Calculated properties

When Y2RuRhGa (Imm2) is calculated with r²SCAN, the bulk modulus is 117 GPa.
When Y2HfRh2 (P4/mbm) is calculated with r²SCAN, the colour CIELAB (L*) is 77, the colour CIELAB (a*) is -2, the colour CIELAB (b*) is -3 and the colour CIELAB (C*) is 4.